First-principles data

compound  system  method  remark  result
initially bare Si(100), with buckled dimers (p(2×2)), after adding 10.2 Cl per nm²  one impact of a neutral 35 eV Ar atom, incident along the normal, on a line that passes 1.55 Å from Cl 0.7 Å below the top and 1.81 Å from Cl 1.9 Å below the top, slab at 0 K, depths below the host's highest atom, negative above it  r2SCAN molecular dynamics  one trajectory, not a mean  E_kin,slab(t = 690.3 fs) 5.99 eV
a-SiO2 with 1.4 free OH/nm²  one impact of a neutral 50 eV Ar atom, incident along the normal, aimed at a point 0.1 Å from the highest Si atom, on a line that passes 1.28 Å from O at the top and 1.96 Å from H 0.1 Å above the top, slab at 0 K, depths below the host's highest atom, negative above it  r2SCAN molecular dynamics  one trajectory, not a mean; a learned potential made the glass  E_kin,slab(t = 0.8 fs) 0.00 eV; E_kin,slab(t = 5 fs) 0.00 eV; E_kin,slab(t = 9.2 fs) 0.03 eV; E_kin,slab(t = 13.6 fs) 0.73 eV; E_kin,slab(t = 18.4 fs) 6.30 eV; E_kin,slab(t = 20.9 fs) 13.75 eV
bare monoclinic HfO2(-111)  one impact of a neutral 25 eV Xe atom, incident along the normal, on a line that passes 0.80 Å from O 1.2 Å below the top and 1.59 Å from Hf 1.2 Å below the top, slab at 0 K, depths below the host's highest atom, negative above it  r2SCAN molecular dynamics  one trajectory, not a mean  E_kin,slab(t = 1.3 fs) 0.00 eV; E_kin,slab(t = 11.6 fs) 0.00 eV; E_kin,slab(t = 22.3 fs) 0.00 eV; E_kin,slab(t = 33 fs) 0.03 eV; E_kin,slab(t = 43.9 fs) 0.47 eV; E_kin,slab(t = 58 fs) 4.03 eV